At the PW91 level, CuSe [Fm-3m, No. 225] shows a density of electronic states g(E) within roughly 0.2 eV on either side of the Fermi level of 0.504 states/eV per atom and a Fermi-surface average of vF of 8.422 10⁵ m/s.